Computed values

Crystal, Space group, System, experiment, Method, Remark, Result
tetragonal InAuPd2, P4/mmm, -, -, r²SCAN, -, electronic density of states near the Fermi level (within about 0.2 eV) 0.173 states/eV per atom; ħω_p (directional average) 4.003 eV; Drude ħω_p (ab-plane component) 3.641 eV; intraband plasma energy for polarisation parallel to the c axis 4.644 eV; (ρλ)_avg over directions 24.40 10⁻¹⁶ Ω m²; basal-plane ρλ 28.27 10⁻¹⁶ Ω m²
rhombohedral PtPdH6, R-3, -1.6% biaxial strain in the (10-10) plane, -, HSE06, -, computed energy band gap 0.00 eV
rhombohedral Cd2CsBO3BrCl, R3, -, -, HSE06, -, ΔE_f -1.77 eV per atom
tetragonal InNbSc, I4mm, -, -, rev-vdW-DF2, doubtful: it includes the strain energy of another functional's geometry, ΔE_f -0.02 eV per atom
orthorhombic PtRhMo2, Pmmm, -, -, MS-PBEl, doubtful: it includes the strain energy of another functional's geometry, ΔE_f -0.30 eV per atom
chalcopyrite ZnSiP2, I-42d, +0.5% biaxial strain in the (001) plane, "unstrained ZnSiP2 (I-42d): smallest direct gap 2.96 eV (300 K, electroreflectance)", DD-RSH-CAM, -, "computed direct gap E_g,dir 1.903 eV"
monoclinic HgCd3STe3, Pm, at 1.5 GPa, -, HSE06, -, unit-cell edge length a 7.319 Å; b-axis length 4.466 Å; cell length c 7.750 Å; theoretical density 6.246 g/cm^3; mean distance to the closest neighbouring atom 2.672 Å; shortest center-to-vertex distance in the S coordination polyhedron 2.552 Å
cubic PdGe, P2_13, at 15 GPa, -, HSE06, without LO-TO splitting, ω_max(Γ) 222 cm⁻¹